First-principles data

Task: estimate the r2SCAN+U result for La2MgMoO6 (P21/c).
Answer: absolute value of the nuclear quadrupole coupling constant of magnesium 3.33 MHz, highest Mg NQR frequency 0.925 MHz, Mo-site Vzz -11.8 ×10²¹ V/m², EFG asymmetry parameter η at the Mo site 0.16, absolute value of the nuclear quadrupole coupling constant of molybdenum 6.27 MHz and highest Mo NQR frequency 1.87 MHz